Computed values

When TiAg (I41/amd) is calculated with r²SCAN-L, the magnetic moment is 0.76 μB per atom.
When 9R-zinc sulphide is calculated with HSE06, the calculated direct band gap is 3.325 eV. When ZnS (sphalerite, F-43m) is measured, the band gap is 3.6 eV (at Γ).
When Ba₃NiO₄ (R-3c, rhombohedral) (biaxially strained by +1% in the (0001) plane) is calculated with vdW-DF, the magnetic moment is 0.25 μB per atom.
We ran MACE-MPA-0 (machine-learned potential) on CMgSeSn (Aem2, orthorhombic) and found that its Voigt–Reuss–Hill shear modulus is 28.46 GPa, its VRH Young's modulus is 75.07 GPa, its highest zone-center phonon frequency of the computed cell is 617.6 cm-1, its energy relative to the I212121 ordering is 42.71 meV atom⁻¹, its Voigt-Reuss-Hill Poisson ratio ν_VRH is 0.319 and its vL (polycrystal) is 4.778 km/s.
When zinc gallium selenide (ZnGa₂Se₄) (Fd-3m, cubic) is calculated with HSE06, the density is 5.627 g/cm3, the average nearest-neighbor distance ⟨dNN⟩ is 2.513 Å, the lattice parameter along the a axis is 10.71 Å and the mean bond length between the Se site and its 4 nearest neighbours is 2.561 Å. In experiments on ZnGa2Se4 (defect chalcopyrite (uncertain)), the density is 5.21 g/cm³.
We ran PET-OMat-S (machine-learned potential) on CoMnNi₂Pd₂ (P2/m, monoclinic) and found that its Voigt–Reuss–Hill shear modulus is 64.13 GPa, its VRH Young's modulus is 171.0 GPa, its Voigt-Reuss-Hill Poisson ratio ν_VRH is 0.333, its vL (polycrystal) is 5.173 km/s, its transverse elastic wave velocity in the polycrystal is 2.587 km/s and its elastic Debye temperature θD is 369.1 K.
When GeLaNNi (P4/nmm, tetragonal) is calculated with GGA-PBEsol, the ΔEf is -0.95 eV/atom.
We ran HSE06 on KNbO3 (Pm-3m) (at 12 GPa) and found that its lattice parameter along the a axis is 3.912 Å, its density is 4.994 g/cm3, its average nearest-neighbor distance ⟨dNN⟩ is 2.118 Å, its shortest K–neighbor distance in the first coordination shell is 2.766 Å, its longest K–neighbour distance in the first coordination sphere is 2.766 Å and its volumetric strain is -5.154 %. As measured, KNbO3 (cubic perovskite, Pm-3m) at ambient pressure has a density of 4.634 g/cm³ (calculated from crystal structure). As measured, KNbO3 (perovskite, Pm-3m) at ambient pressure has a = 4.02 Å (cubic perovskite cell).